DFT results

SiO2(101) (α-cristobalite, 4.9 single silanols/nm²), band of the Si-O stretch of O bonded to Hf and Si (mixed with the Hf-O stretch of O bonded to Hf and Si; one mode per cell) at the reacting site before the step Hf-O-H* + Ti(OMe)4 → Hf-O-Ti(OMe)3* + MeOH (earlier: HfCl4 binds at O-H and loses Cl as HCl, then H2O replaces the grafted group's Cl with OH, releasing HCl (three times)), 1.6 nm² cell by r2SCAN+rVV10 (remark: such values missed their lab check in r2SCAN+rVV10) → harmonic wavenumber 1051 cm-1, harmonic wavenumber with D in place of H 1045 cm-1